First-principles data

CaGe(BO3)2 in R-3 by DFT-r2SCAN -> volume 10.0 Å³ per atom
Pt₂PdIrLi₄ in P-6m2, #187 by r2SCAN+rVV10 -> volume 13.3 Å³ per atom
Hf₂CP in P6₃/mmc, #194 by DFT-r2SCAN -> volume 15.2 Å³ per atom
Zr₂SeS₂ in C2/m, #12 by DFT-PBEsol -> volume 20.5 Å³ per atom
Au₃NaRb₂Sb₂ in R-3m, #166 by r2SCAN+rVV10 -> volume 30.8 Å³ per atom
Pb₃IrSr in Pm-3m, #221 by DFT-r2SCAN -> volume 31.0 Å³ per atom
Co₂RbP₂ in I4/mmm, #139 by DFT-r2SCAN -> volume 18.5 Å³ per atom
KPdIO6 in P312 by r2SCAN+rVV10 -> volume 15.1 Å³ per atom
Th2AsO3 in C2/m by DFT-r2SCAN -> volume 16.9 Å³ per atom
InLi₂BTe₄ in I-4, #82 by DFT-r2SCAN -> volume 28.5 Å³ per atom
Ca₂Na₂Br₃Cl₃ in R3, #146 by DFT-r2SCAN -> volume 28.6 Å³ per atom
NiCo3O6 in R3 by r2SCAN+U -> volume 8.7 Å³ per atom